Crystal, Symmetry, Case, Method, Remark, Result
4H-SiC, P6₃mc, "nitrogen-fluorine pair (N_{C}–Fᵢ), 4H polytype, charge +1, spin 1/2, on the quasi-cubic site of C, about Cs symmetry, nucleus: Si with 4 C at 1.87 to 1.88 Å, 3.94 Å from the atom with the most spin, mean of 2 alike", HSE06, this charge is never the stable one, Voronoi spin population of the atom 0.007 electrons; local s-channel spin population (PAW-sphere projection) 0.001 electrons; net p-electron spin within the atom's projector augmented-wave sphere 0.003 electrons; d-orbital spin population in the atom's PAW sphere 0.002 electrons
diamond cubic Si, Fd-3m, "substitutional zinc, charge 0, spin 1, about C3v symmetry, nucleus: Si with 1 Zn at 2.34 Å and 3 Si at 2.34 Å, 2.34 Å from the atom with the most spin", HSE06, the ground state is unsure; sensitive to the k-mesh, Voronoi spin population of the atom 0.010 electrons; local s-channel spin population (PAW-sphere projection) -0.002 electrons; net p-electron spin within the atom's projector augmented-wave sphere 0.001 electrons; d-orbital spin population in the atom's PAW sphere 0.004 electrons
hexagonal La2O3, P-3m1, "vacancy of La, charge -2, spin 1/2, about Cs symmetry, nucleus: La with 7 O at 2.31 to 2.79 Å, 2.73 Å from the atom with the most spin, mean of 2 alike", r2SCAN on HSE06 geometries, this charge is never the stable one; the state is in doubt, Voronoi spin population of the atom 0.000 electrons
alpha-quartz SiO₂, P3₂21, "substitutional lead impurity at the silicon site, charge +1, spin 1/2, about C1 symmetry, nucleus: Pb with 4 O at 1.97 to 2.21 Å, part of the defect, 2.21 Å from the atom with the most spin", r2SCAN on HSE06 geometries, "HSE06, which gave the structure, may spread the hole too far", Voronoi spin population of the atom -0.006 electrons